Simulation summary

single Al atom adsorbed on monolayer MoTe2
functional: r2SCAN+rVV10
distance to the nearest Te atom (at its lowest site): 2.87 Å
height above the clean surface's outermost atom (at its lowest site): 1.96 Å
Bader charge (at its lowest site): 0.74 e
magnitude of its Hirshfeld spin moment (at its lowest site): 0.01 μB